Computed values

## NaScNb2O6 (space group P4/mmm, no. 123)
AM05 results
D(E) averaged from about 0.2 eV below to about 0.2 eV above EF: 0.522 states/eV per atom

## CoAg2Cu (space group Pmm2)
DFT (PBEsol) results
D(E) averaged from about 0.2 eV below to about 0.2 eV above EF: 0.952 states/eV per atom
mean Fermi speed: 2.707 10⁵ m/s
DOS spin polarization near EF: -67.93 %
max. atomic spin moment ms: 1.624 Bohr magnetons